First-principles data

monoclinic O13 Sb6 (Cm) was studied in HSE, where its theoretical least direct gap equals 3.32 eV.
tetragonal Ca2 O1 P2 Sr2 (I4/mmm) was studied in diffusion Monte Carlo on cohesion (with LDA's fixed nodes, against r2SCAN), where its correction by diffusion Monte Carlo to the cohesive energy equals -0.16 eV per atom.